Computed values

Rb<sub>6</sub>LuS<sub>4</sub> (rubidium lutetium sulfide) [P6<sub>3</sub>mc] / r2SCAN+rVV10 / E<sub>f</sub>: -1.4 eV atom⁻¹
SbP<sub>4</sub>O<sub>12</sub> [P2<sub>1</sub>] / r²SCAN / site-projected magnetic moment of Sb: 0.15 μB
LaInGe<sub>2</sub> (lanthanum indium germanide) [P4/mmm] / r²SCAN / imaginary dielectric function ε<sub>2</sub> (interband only) at 0.5 eV: 77 / imaginary dielectric function ε<sub>2</sub> (interband only) at 0.75 eV: 54 / imaginary dielectric function ε<sub>2</sub> (interband only) at 1 eV: 42 / imaginary dielectric function ε<sub>2</sub> (interband only) at 1.25 eV: 36 / imaginary dielectric function ε<sub>2</sub> (interband only) at 1.5 eV: 25 / imaginary dielectric function ε<sub>2</sub> (interband only) at 2 eV: 16
C16H16N2O4Se [C2/c] / r2SCAN+rVV10 / m<sub>e</sub>* (5° from [001]): 10 m_0